Calculated properties

| Formula | Space group | System | Theory | Remark | Result |
|---|---|---|---|---|---|
| YPtAl | Pnma | r2SCAN structure, axes b < a < c | LAK + Boltzmann transport with a constant relaxation time | the same calculation in r2SCAN missed its lab check on Hall coefficients for a constant mean free path; the mean Hall coefficient's sign depends on the scattering that is assumed | ordinary Hall coefficient for B ∥ a and ωcτ ≪ 1 at 295 K (RH < 0 for electrons) 4.33 ×10⁻¹⁰ m³/C; ordinary RH at 295 K (H ∥ b, low-field limit, negative if electron-like) -4.52 ×10⁻¹⁰ m³/C; low-field ordinary Hall coefficient RH at 295 K for B ∥ c 4.01 ×10⁻¹⁰ m³/C; orientationally averaged weak-field ordinary Hall coefficient at 295 K 1.27 ×10⁻¹⁰ m³/C |
| ZrPtSi | Pnma | at the r2SCAN equilibrium geometry, lattice constants ordered b < a < c | r2SCAN+SOC + Boltzmann transport with a constant mean free path | the same calculation in r2SCAN missed its lab check; its Fermi surface is small, so slight doping could change this greatly; the mean Hall coefficient's sign depends on the scattering that is assumed | ordinary Hall coefficient for B ∥ a and ωcτ ≪ 1 at 295 K (RH < 0 for electrons) -168 ×10⁻¹⁰ m³/C; ordinary RH at 295 K (H ∥ b, low-field limit, negative if electron-like) 65.0 ×10⁻¹⁰ m³/C; low-field ordinary Hall coefficient RH at 295 K for B ∥ c 88.8 ×10⁻¹⁰ m³/C; orientationally averaged weak-field ordinary Hall coefficient at 295 K -4.58 ×10⁻¹⁰ m³/C |
| LuAgSn | P-62m | r2SCAN structure | r2SCAN + Boltzmann transport with a constant relaxation time | this method missed its lab check on Hall coefficients for a constant mean free path; so anisotropic that a polycrystal's value can lie far from the mean | ordinary Hall coefficient for B ∥ a and ωcτ ≪ 1 at 295 K (RH < 0 for electrons) -20.2 ×10⁻¹⁰ m³/C; low-field ordinary Hall coefficient RH at 295 K for B ∥ c 79.8 ×10⁻¹⁰ m³/C; orientationally averaged weak-field ordinary Hall coefficient at 295 K 13.2 ×10⁻¹⁰ m³/C |
| B2 ScAu | - | r2SCAN lattice parameters and atomic positions | LAK + Boltzmann transport with a constant mean free path | the same calculation in r2SCAN missed its lab check; the lattice has imaginary phonons at 295 K in one or more functionals | ordinary Hall effect (OHE) coefficient at 295 K (weak field, negative for electrons) 0.574 ×10⁻¹⁰ m³/C |
| NaCu4Sb2 | R-3m | r2SCAN lattice parameters and atomic positions | HSE06 + Boltzmann transport with a constant mean free path | the same calculation in r2SCAN missed its lab check; the mean Hall coefficient's sign depends on the scattering that is assumed; so anisotropic that a polycrystal's value can lie far from the mean; numerically unsure, as it hardly conducts in one direction | ordinary Hall coefficient for B ∥ a and ωcτ ≪ 1 at 295 K (RH < 0 for electrons) 16.1 ×10⁻¹⁰ m³/C; low-field ordinary Hall coefficient RH at 295 K for B ∥ c 5.79 ×10⁻¹⁰ m³/C; orientationally averaged weak-field ordinary Hall coefficient at 295 K 12.7 ×10⁻¹⁰ m³/C |
| YCoSi2 | Cmcm | structure optimized with r2SCAN, axes chosen so that b > a > c | PBEsol + Boltzmann transport with a constant relaxation time | the same calculation in r2SCAN missed its lab check on Hall coefficients for a constant mean free path; so anisotropic that a polycrystal's value can lie far from the mean | ordinary Hall coefficient for B ∥ a and ωcτ ≪ 1 at 295 K (RH < 0 for electrons) 2.47 ×10⁻¹⁰ m³/C; ordinary RH at 295 K (H ∥ b, low-field limit, negative if electron-like) 0.677 ×10⁻¹⁰ m³/C; low-field ordinary Hall coefficient RH at 295 K for B ∥ c 1.46 ×10⁻¹⁰ m³/C; orientationally averaged weak-field ordinary Hall coefficient at 295 K 1.54 ×10⁻¹⁰ m³/C |
| Y3Tl5 | Cmcm | at the r2SCAN equilibrium geometry, lattice constants ordered b < a < c | r2SCAN + Boltzmann transport with a constant mean free path | this method missed its lab check; a component's sign depends on the scattering that is assumed; the bands' parts of the mean Hall coefficient nearly cancel, so unequal scattering could change even its sign | ordinary Hall coefficient for B ∥ a and ωcτ ≪ 1 at 295 K (RH < 0 for electrons) 1.51 ×10⁻¹⁰ m³/C; ordinary RH at 295 K (H ∥ b, low-field limit, negative if electron-like) -5.86 ×10⁻¹⁰ m³/C; low-field ordinary Hall coefficient RH at 295 K for B ∥ c -3.37 ×10⁻¹⁰ m³/C; orientationally averaged weak-field ordinary Hall coefficient at 295 K -2.57 ×10⁻¹⁰ m³/C |
| Y3Zn11 | Immm | crystal structure from r²SCAN, cell edges a, b, c in order of increasing length | r2SCAN+SOC + Boltzmann transport with a constant mean free path | the same calculation in r2SCAN missed its lab check; a component's sign depends on the scattering that is assumed | ordinary Hall coefficient for B ∥ a and ωcτ ≪ 1 at 295 K (RH < 0 for electrons) 4.11 ×10⁻¹⁰ m³/C; ordinary RH at 295 K (H ∥ b, low-field limit, negative if electron-like) 0.129 ×10⁻¹⁰ m³/C; low-field ordinary Hall coefficient RH at 295 K for B ∥ c 0.761 ×10⁻¹⁰ m³/C; orientationally averaged weak-field ordinary Hall coefficient at 295 K 1.67 ×10⁻¹⁰ m³/C |
| LaPtAl | Pnma | at the r2SCAN equilibrium geometry, lattice constants ordered b < a < c | r2SCAN+SOC + Boltzmann transport with a constant mean free path | the same calculation in r2SCAN missed its lab check; the mean Hall coefficient's sign depends on the scattering that is assumed | ordinary Hall coefficient for B ∥ a and ωcτ ≪ 1 at 295 K (RH < 0 for electrons) -6.99 ×10⁻¹⁰ m³/C; ordinary RH at 295 K (H ∥ b, low-field limit, negative if electron-like) -14.1 ×10⁻¹⁰ m³/C; low-field ordinary Hall coefficient RH at 295 K for B ∥ c 0.334 ×10⁻¹⁰ m³/C; orientationally averaged weak-field ordinary Hall coefficient at 295 K -6.92 ×10⁻¹⁰ m³/C |
| ZrIr3B4 | P6_3/m | r2SCAN lattice parameters and atomic positions | r2SCAN+SOC + Boltzmann transport with a constant relaxation time | the same calculation in r2SCAN missed its lab check on Hall coefficients for a constant mean free path; so anisotropic that a polycrystal's value can lie far from the mean | ordinary Hall coefficient for B ∥ a and ωcτ ≪ 1 at 295 K (RH < 0 for electrons) -4.72 ×10⁻¹⁰ m³/C; low-field ordinary Hall coefficient RH at 295 K for B ∥ c 5.15 ×10⁻¹⁰ m³/C; orientationally averaged weak-field ordinary Hall coefficient at 295 K -1.43 ×10⁻¹⁰ m³/C |
| Lu3Cu3Ga8 | Immm | r2SCAN structure, axes a < b < c | LAK + Boltzmann transport with a constant relaxation time | the same calculation in r2SCAN missed its lab check on Hall coefficients for a constant mean free path; the mean Hall coefficient's sign depends on the scattering that is assumed | ordinary Hall coefficient for B ∥ a and ωcτ ≪ 1 at 295 K (RH < 0 for electrons) 0.437 ×10⁻¹⁰ m³/C; ordinary RH at 295 K (H ∥ b, low-field limit, negative if electron-like) -0.737 ×10⁻¹⁰ m³/C; low-field ordinary Hall coefficient RH at 295 K for B ∥ c 9.76 ×10⁻¹⁰ m³/C; orientationally averaged weak-field ordinary Hall coefficient at 295 K 3.15 ×10⁻¹⁰ m³/C |
| Ni2TaAl | Fm-3m | r2SCAN structure | LAK + Boltzmann transport with a constant relaxation time | the same calculation in r2SCAN missed its lab check on Hall coefficients for a constant mean free path; the lattice has imaginary phonons at 295 K in one or more functionals | ordinary Hall effect (OHE) coefficient at 295 K (weak field, negative for electrons) 1.43 ×10⁻¹⁰ m³/C |
| C14 Laves phase KAu2 | P63/mmc | r2SCAN structure | r2SCAN+SOC + Boltzmann transport with a constant relaxation time | the same calculation in r2SCAN missed its lab check on Hall coefficients for a constant mean free path | ordinary Hall coefficient for B ∥ a and ωcτ ≪ 1 at 295 K (RH < 0 for electrons) -0.799 ×10⁻¹⁰ m³/C; low-field ordinary Hall coefficient RH at 295 K for B ∥ c -3.21 ×10⁻¹⁰ m³/C; orientationally averaged weak-field ordinary Hall coefficient at 295 K -1.60 ×10⁻¹⁰ m³/C |
| ReCoB | Pnma | r2SCAN structure, axes b < a < c | LAK + Boltzmann transport with a constant relaxation time | the same calculation in r2SCAN missed its lab check on Hall coefficients for a constant mean free path; a component's sign depends on the scattering that is assumed; so anisotropic that a polycrystal's value can lie far from the mean | ordinary Hall coefficient for B ∥ a and ωcτ ≪ 1 at 295 K (RH < 0 for electrons) 0.388 ×10⁻¹⁰ m³/C; ordinary RH at 295 K (H ∥ b, low-field limit, negative if electron-like) -2.49 ×10⁻¹⁰ m³/C; low-field ordinary Hall coefficient RH at 295 K for B ∥ c 2.82 ×10⁻¹⁰ m³/C; orientationally averaged weak-field ordinary Hall coefficient at 295 K 0.239 ×10⁻¹⁰ m³/C |
| Hf2CuSb3 | P-4m2 | r2SCAN structure | r2SCAN + Boltzmann transport with a constant relaxation time | this method missed its lab check on Hall coefficients for a constant mean free path; a component's sign depends on the scattering that is assumed; so anisotropic that a polycrystal's value can lie far from the mean | ordinary Hall coefficient for B ∥ a and ωcτ ≪ 1 at 295 K (RH < 0 for electrons) 2.08 ×10⁻¹⁰ m³/C; low-field ordinary Hall coefficient RH at 295 K for B ∥ c 1.78 ×10⁻¹⁰ m³/C; orientationally averaged weak-field ordinary Hall coefficient at 295 K 1.98 ×10⁻¹⁰ m³/C |
| YPdSn | Pnma | at the r2SCAN equilibrium geometry, lattice constants ordered b < a < c | LAK + Boltzmann transport with a constant relaxation time | the same calculation in r2SCAN missed its lab check on Hall coefficients for a constant mean free path; a component's sign depends on the scattering that is assumed | ordinary Hall coefficient for B ∥ a and ωcτ ≪ 1 at 295 K (RH < 0 for electrons) 8.44 ×10⁻¹⁰ m³/C; ordinary RH at 295 K (H ∥ b, low-field limit, negative if electron-like) 0.416 ×10⁻¹⁰ m³/C; low-field ordinary Hall coefficient RH at 295 K for B ∥ c 3.79 ×10⁻¹⁰ m³/C; orientationally averaged weak-field ordinary Hall coefficient at 295 K 4.21 ×10⁻¹⁰ m³/C |
| Heusler Cu2ZrAl | Fm-3m | r2SCAN lattice parameters and atomic positions | HSE06 + Boltzmann transport with a constant relaxation time | the same calculation in r2SCAN missed its lab check on Hall coefficients for a constant mean free path | ordinary Hall effect (OHE) coefficient at 295 K (weak field, negative for electrons) -2.05 ×10⁻¹⁰ m³/C |
| TiPdSi | Pnma | at the r2SCAN equilibrium geometry, lattice constants ordered b < a < c | LAK + Boltzmann transport with a constant mean free path | the same calculation in r2SCAN missed its lab check; a component's sign depends on the scattering that is assumed | ordinary Hall coefficient for B ∥ a and ωcτ ≪ 1 at 295 K (RH < 0 for electrons) 20.5 ×10⁻¹⁰ m³/C; ordinary RH at 295 K (H ∥ b, low-field limit, negative if electron-like) 97.2 ×10⁻¹⁰ m³/C; low-field ordinary Hall coefficient RH at 295 K for B ∥ c 36.3 ×10⁻¹⁰ m³/C; orientationally averaged weak-field ordinary Hall coefficient at 295 K 51.3 ×10⁻¹⁰ m³/C |
| SrGaSn | P63/mmc | r2SCAN structure | r2SCAN+SOC + Boltzmann transport with a constant relaxation time | the same calculation in r2SCAN missed its lab check on Hall coefficients for a constant mean free path; so anisotropic that a polycrystal's value can lie far from the mean | ordinary Hall coefficient for B ∥ a and ωcτ ≪ 1 at 295 K (RH < 0 for electrons) -8.00 ×10⁻¹⁰ m³/C; low-field ordinary Hall coefficient RH at 295 K for B ∥ c 1.92 ×10⁻¹⁰ m³/C; orientationally averaged weak-field ordinary Hall coefficient at 295 K -4.69 ×10⁻¹⁰ m³/C |
| BaAl2Ge2 | Pnma | r2SCAN structure, axes b < a < c | r2SCAN+SOC + Boltzmann transport with a constant relaxation time | the same calculation in r2SCAN missed its lab check on Hall coefficients for a constant mean free path; its Fermi surface is small, so slight doping could change this greatly; the mean Hall coefficient's sign depends on the scattering that is assumed; so anisotropic that a polycrystal's value can lie far from the mean | ordinary Hall coefficient for B ∥ a and ωcτ ≪ 1 at 295 K (RH < 0 for electrons) -55.5 ×10⁻¹⁰ m³/C; ordinary RH at 295 K (H ∥ b, low-field limit, negative if electron-like) -42.1 ×10⁻¹⁰ m³/C; low-field ordinary Hall coefficient RH at 295 K for B ∥ c -224 ×10⁻¹⁰ m³/C; orientationally averaged weak-field ordinary Hall coefficient at 295 K -107 ×10⁻¹⁰ m³/C |
| YPtAs | P6_3/mmc | r2SCAN lattice parameters and atomic positions | LAK + Boltzmann transport with a constant mean free path | the same calculation in r2SCAN missed its lab check; so anisotropic that a polycrystal's value can lie far from the mean | ordinary Hall coefficient for B ∥ a and ωcτ ≪ 1 at 295 K (RH < 0 for electrons) -10.3 ×10⁻¹⁰ m³/C; low-field ordinary Hall coefficient RH at 295 K for B ∥ c 23.3 ×10⁻¹⁰ m³/C; orientationally averaged weak-field ordinary Hall coefficient at 295 K 0.879 ×10⁻¹⁰ m³/C |
| Ba3Pb5 | Cmcm | at the r2SCAN equilibrium geometry, lattice constants ordered b < a < c | HSE06 + Boltzmann transport with a constant mean free path | the same calculation in r2SCAN missed its lab check | ordinary Hall coefficient for B ∥ a and ωcτ ≪ 1 at 295 K (RH < 0 for electrons) 1.10 ×10⁻¹⁰ m³/C; ordinary RH at 295 K (H ∥ b, low-field limit, negative if electron-like) 7.72 ×10⁻¹⁰ m³/C; low-field ordinary Hall coefficient RH at 295 K for B ∥ c -3.96 ×10⁻¹⁰ m³/C; orientationally averaged weak-field ordinary Hall coefficient at 295 K 1.62 ×10⁻¹⁰ m³/C |
| CaRhIn | Pnma | at the r2SCAN equilibrium geometry, lattice constants ordered b < a < c | LAK + Boltzmann transport with a constant mean free path | the same calculation in r2SCAN missed its lab check; a component's sign depends on the scattering that is assumed | ordinary Hall coefficient for B ∥ a and ωcτ ≪ 1 at 295 K (RH < 0 for electrons) -1.43 ×10⁻¹⁰ m³/C; ordinary RH at 295 K (H ∥ b, low-field limit, negative if electron-like) -6.57 ×10⁻¹⁰ m³/C; low-field ordinary Hall coefficient RH at 295 K for B ∥ c -0.971 ×10⁻¹⁰ m³/C; orientationally averaged weak-field ordinary Hall coefficient at 295 K -2.99 ×10⁻¹⁰ m³/C |
| SnNb3S6 | P6_3/mcm | r2SCAN lattice parameters and atomic positions | LAK + Boltzmann transport with a constant relaxation time | the same calculation in r2SCAN missed its lab check on Hall coefficients for a constant mean free path; so anisotropic that a polycrystal's value can lie far from the mean; numerically unsure, as it hardly conducts in one direction | ordinary Hall coefficient for B ∥ a and ωcτ ≪ 1 at 295 K (RH < 0 for electrons) 6.53 ×10⁻¹⁰ m³/C; low-field ordinary Hall coefficient RH at 295 K for B ∥ c 14.1 ×10⁻¹⁰ m³/C; orientationally averaged weak-field ordinary Hall coefficient at 295 K 9.05 ×10⁻¹⁰ m³/C |